DFT results

As measured, WO3 (P21/c) has a cohesive energy of 2439.8 kJ/mol (standard enthalpy of atomisation at 298 K). As measured, WO3 (monoclinic, P21/c) has a density of 7.2 g/cm³. When WO3 (tungstic oxide) in R3c, rhombohedral is calculated with r2SCAN+rVV10, the density is 7.47 g/cm3 and the cohesive energy is 6.56 eV atom⁻¹.
When Bi3O4 in P-1, triclinic is calculated with r2SCAN+rVV10, the density is 9.47 g/cm3, the energy relative to the most stable decomposition products is 95 meV per atom and the cohesive energy is 3.91 eV atom⁻¹.
We ran r²SCAN on Ge3Nb4 in P-31m, trigonal and found that its enthalpy of formation is -0.49 eV atom⁻¹.
When BaMnSbSe4 in P2_1/c, monoclinic is calculated with r²SCAN, the enthalpy of formation is -1.05 eV atom⁻¹.